Formula & Space group & System & Method & Remark & Net spin on the atom (in its Voronoi cell) [electrons] \\
\hline
monoclinic hafnium(IV) oxide & P2$_{1}$/c & La$_{Hf}$–F$_{O}$ complex, charge -1, spin 1/2, on the O site with 3 Hf at a mean 2.08 Å, about C1 symmetry, nucleus: La with 6 O at 2.22 to 2.43 Å and 1 F at 2.34 Å, part of the defect, 4.23 Å from the atom with the most spin & PBEsol on HSE06 geometries & this charge is never the stable one & 0.001 \\